Computed values

Q: What does r2SCAN give for MgZr5 [Cm]?
A: The volume is 23.1 Å³/atom.

Q: What does r2SCAN+rVV10 give for CuGe2Se4 [P-42m]?
A: The volume is 23.9 Å³/atom.